With LAK + defect scattering theory, we obtain for boron in an interstitial position (Bᵢ) in titanium disilicide (No. 70) (with a the shortest axis and c the longest) (remark: not checked against measurements) a Δρ0,avg/c in the dilute limit of 5.96 μΩ cm per at.%.
Calculations on a cluster of 3 palladium atoms on the ruthenium (0001) surface with a quarter monolayer of oxygen ordered (2×2) in hcp hollow sites (lowest form found, unreacted with the surface) with r²SCAN+rVV10 (remark: this method missed its lab check; rests on an intact structure that is metastable against reacting with the surface; the slab's magnetism may be an artefact) yield an Eb = [n E_adatom/slab − E_cluster/slab − (n − 1) E_slab]/n of 0.16 eV, a detachment energy of one atom to an isolated adatom of 0.41 eV and an Eb/n relative to isolated gas-phase atoms (positive = bound) of 3.86 eV.
Calculations on H atom transfer from adsorbed C₂H₅ to the Si-terminated NiSi₂(111) surface, leaving CH₃CH* with r²SCAN+rVV10//rev-vdW-DF2 (remark: the same calculation in rev-vdW-DF2 missed its lab check) yield an intrinsic activation energy of the surface step, from the adsorbed reactant of 1.91 eV.
Calculations on Mn on Si's site in alpha-Si3N4 (P31c) (on the 6c site with 4 N neighbours at a mean 1.74 Å) with r2SCAN yield a shortest Mn–N bond length, q = -2 of 1.96 Å and a distance of the Mn atom from the lattice site, charge -2 of 0.12 Å.
With PBEsol (partly with r²SCAN force constants) + T-matrix and Boltzmann transport, we obtain for P on Sb's site in AlSb (F-43m) (neutral, 1e20 defects/cm³) (remark: the same calculation in r2SCAN missed its lab check) a mean phonon-defect scattering rate τ⁻¹ at 0.5 THz from the mass perturbation VM alone of 0.044 ns⁻¹, a mean phonon-defect scattering rate τ⁻¹ at 1 THz from the mass perturbation VM alone of 0.75 ns⁻¹, a mean phonon-defect scattering rate τ⁻¹ at 1.5 THz from the mass perturbation VM alone of 6.6 ns⁻¹, a mean phonon-defect scattering rate τ⁻¹ at 2 THz from the mass perturbation VM alone of 29 ns⁻¹ and a mean phonon-defect scattering rate τ⁻¹ at 3 THz from the mass perturbation VM alone of 98 ns⁻¹.
Calculations on AlN (wurtzite), Zn content 8.33% and Si content 8.33% of cation sites ((0001) film at +1% biaxial strain, one quasi-random Al40Zn4Si4N48 cell) with r²SCAN+rVV10 (remark: this method missed its lab check) yield an electromechanical coupling factor kt² of 7.6 %.
Calculations on a 3-atom Co cluster on bare NiSi(010), in the setting Pnma, whose b is the shortest axis (lowest form found, including any reaction with the surface) with r²SCAN+rVV10 (remark: may include a change of the surface itself; it reacts with the surface, and a lower structure may well be missing; the thin slab distorts; the surface is metastable, as it has a lower form) yield a shortest Co-Co internuclear distance in the cluster of 2.61 Å, a min. distance to a surface silicon atom of 2.23 Å, a net Bader charge of the cluster of -0.41 e, a total Hirshfeld spin moment of the cluster of 3.7 μ_B and an E_adh (vs. isolated cluster at its as-adsorbed geometry, positive if bound) of 12.73 eV.
With RPBE//r²SCAN+rVV10, we obtain for the reaction 1/2 Br2(g) → Br(surface) on Br-covered NiAl(110) at a coverage of 4.3 Br atoms/nm², starting from the clean surface (0.92 nm² cell) (remark: r2SCAN+rVV10 missed its lab check) a mean differential reaction energy over the range from zero to this coverage of -1.23 eV and an incremental reaction energy, averaged from 1.1 per nm² up to this coverage of -1.24 eV.